Computed values

crystal, system, functional, interatomic distance d(Ga-Ge) [Å], center–ligand internuclear distance R(Ga–Cl) [Å], ∠Cl–Ga–Cl [degrees], smallest angle subtended at gallium by its chlorine and germanium neighbours [degrees], ∠(Cl–Ga–Ge)_max [degrees]
gaseous Ga(GeH3)Cl2⁺, "doublet, cation of: dichloro(germyl)gallium", ωB97X-D3(BJ), 2.710, 2.069, 144, 107, 109